DFT results

DFT (r2SCAN) gives diffusion of the pair of substitutional Cu and a vacancy on Ti sites along the Σ3 (112)[1-10] symmetric tilt grain boundary in rock-salt TiN (remark: not checked against measurements) an activation energy for migration along [1-10] of 2.96 eV, an activation energy for migration along [11-1] of 4.08 eV, a lowest-direction migration energy relative to bulk of 0.05 eV and a migration barrier in the easiest direction minus the bulk's, plus the segregation energy of -1.69 eV.
DFT (r2SCAN) gives diffusion of the interstitial H in bulk C11b MoSi2 (remark: not checked against measurements) an energy barrier for migration of 0.36 eV.
DFT (r2SCAN) predicts that diffusion of the interstitial N along the (101) twin boundary in C54 TiSi2 (with a the shortest axis and c the longest) (remark: not checked against measurements) has an activation energy for migration along [010] of 1.71 eV, an activation energy for migration along [-101] of 1.61 eV, a lowest-direction migration energy relative to bulk of 0.68 eV and a migration barrier in the easiest direction minus the bulk's, plus the segregation energy of 0.21 eV.
DFT (r2SCAN) gives diffusion of the O vacancy along the (-101) twin boundary in monoclinic HfO2 (charge 0) (remark: this method missed its lab check) an activation energy for migration along [-10-1] of 1.80 eV.
PBEsol on r²SCAN geometries predicts that Bi diffusion by exchange with a vacancy in cubic ruthenium aluminide (space group #221) (on Al's site, paired with a vacancy of Al) (remark: not checked against measurements; a structure wasn't relaxed in its final electronic state; an upper bound; activation energies built on it missed their lab check) has a migration energy for three-dimensional diffusion of 3.46 eV and an energy of the highest solute–vacancy exchange transition state above the lowest-energy solute–vacancy pair of 3.03 eV.
optB86b-vdW on r²SCAN geometries predicts that Nb diffusion by exchange with a vacancy in cubic nickel monoaluminide (space group #221) (on Ni's site, paired with a vacancy of Ni) (remark: not checked against measurements; an upper bound; activation energies built on it missed their lab check) has a migration energy for three-dimensional diffusion of 2.50 eV and an energy of the highest solute–vacancy exchange transition state above the lowest-energy solute–vacancy pair of 1.53 eV.
DFT (r2SCAN) gives Be migration by the interstitial mechanism in NbC (space group Fm-3m) (remark: not checked against measurements) a migration energy for three-dimensional diffusion of 2.12 eV and a formation energy of the highest transition state for Be migration, referenced to bulk Be of 5.00 eV.
DFT (r2SCAN) gives migration of the Sn interstitial in cubic boron arsenide (space group #216) (path: the lowest for long-range travel, charge 0) (remark: not checked against measurements) a diffusion energy barrier of 2.78 eV, a ΔVm (> 0 if the migration barrier rises under compression) of -6.4 Å3, a rate of change of the diffusion barrier with equibiaxial tensile strain in the (001) plane, lowest value over orientations of 52 meV/%, a dE_m/dε for in-plane biaxial strain, (001) plane (ε > 0 in tension, max. over orientations) of 156 meV/%, a lower limit over orientations of the slope of hopping barrier versus tensile strain, uniaxial loading along [110] of 20 meV/% and a largest (most positive) strain coefficient of the migration energy among orientations, under uniaxial tension along [110] of 102 meV/%.
RPBE on r²SCAN geometries gives Ti migration by the vacancy mechanism in Ni2Al3 (space group P-3m1) (on Ni's site, paired with a vacancy of Ni) (remark: not checked against measurements; an upper bound; activation energies built on it missed their lab check) a migration barrier within the (001) plane of 2.18 eV, an upper-bound activation energy for migration in three dimensions of 2.71 eV and an energy of the highest solute–vacancy exchange transition state above the lowest-energy solute–vacancy pair of 1.84 eV.